Computed values

orthorhombic Al7As3S6 (space group Cmc21) | r2SCAN+rVV10 | net moment 0.00 μB per atom
rhombohedral B9C7N8 (space group R3m) | DFT (r2SCAN) (remark: the magnetic order is undecided) | largest atomic moment 0.08 μB | magnetisation 0.03 T | size of the spin polarisation at Fermi level 53 %